Calculated properties

r2SCAN+rVV10 with dielectric-dependent hybrid r2SCAN band edges run on tetragonal AlInAs₂(100) [zincblende (110)]/tetragonal AlInP₂(100) [zincblende (110)] interface (remark: not checked against measurements) finished: Ev(AlInAs₂) - Ev(AlInP₂) = 0.56 eV, Ec(AlInAs₂) - Ec(AlInP₂) = -0.22 eV
r2SCAN+rVV10 with HSE06 band edges run on Fddd RuAl2(001) on Fm-3m ZrO2(111) finished: Ev(RuAl₂) - Ev(ZrO₂) = 4.14 eV, Ec(RuAl₂) - Ec(ZrO₂) = -0.26 eV
r2SCAN+rVV10 with HSE06 band edges run on P-3m1 La2O3(0001) on C2/c Lu2SiO5(10-1) finished: Ev(La₂O₃) - Ev(Lu₂SiO₅) = 0.83 eV, Ec(La₂O₃) - Ec(Lu₂SiO₅) = -0.41 eV
r2SCAN+rVV10 with HSE06 band edges run on orthorhombic BaI₂(100)/orthorhombic Y₃TaO₇(010) interface finished: Ev(BaI₂) - Ev(Y₃TaO₇) = 0.58 eV, Ec(BaI₂) - Ec(Y₃TaO₇) = -0.59 eV